Calculations on Ca2NiC2 (C2/c) with DFT (r2SCAN) yield an elastic constant (C44) of 7.8 GPa, an elastic constant (C55) of 94.1 GPa, an elastic constant (C66) of 30.1 GPa, an elastic constant (C15) of 77.1 GPa, an elastic constant (C25) of -14.0 GPa and an elastic constant (C35) of 27.3 GPa. Calculations on Al2 Ga3 Zn1 (P-1, triclinic) with DFT (r2SCAN) yield an elastic constant (C45) of 0.9 GPa, an elastic constant (C46) of 0.3 GPa and an elastic constant (C56) of 7.7 GPa. Calculations on B2 Bi1 Ca1 O6 (R-3, rhombohedral) with DFT (r2SCAN) yield an elastic constant (C15) of -4.3 GPa. With DFT (r2SCAN), we obtain for Ge3 Ni7 (C2/m, monoclinic) an elastic constant (C46) of 1.0 GPa. Calculations on Fe7 Mn1 O24 Sr8 (Pm-3m, cubic) with r²SCAN+U yield an elastic constant (C11) of 285 GPa, an elastic constant (C12) of 103 GPa and an elastic constant (C44) of 112 GPa. Calculations on Au5 Cu1 Mg4 (P4/mmm, tetragonal) with DFT (r2SCAN) yield an elastic constant (C11) of 118 GPa, an elastic constant (C12) of 91.9 GPa, an elastic constant (C13) of 93.8 GPa, an elastic constant (C33) of 117 GPa, an elastic constant (C44) of 58.7 GPa and an elastic constant (C66) of 60.4 GPa. Calculations on Ca1 Ge1 O6 Pt1 (P-31c, trigonal) with DFT (r2SCAN) yield an elastic constant (C11) of 258 GPa, an elastic constant (C12) of 120 GPa, an elastic constant (C13) of 71.8 GPa, an elastic constant (C33) of 121 GPa, an elastic constant (C44) of 51.1 GPa and an elastic constant (C15) of 14.7 GPa. Calculations on Al2 Cu9 Ga1 (P4/mmm, tetragonal) with DFT (r2SCAN) yield an elastic constant (C11) of 174 GPa, an elastic constant (C12) of 131 GPa, an elastic constant (C13) of 145 GPa, an elastic constant (C33) of 167 GPa, an elastic constant (C44) of 96.4 GPa and an elastic constant (C66) of 88.9 GPa.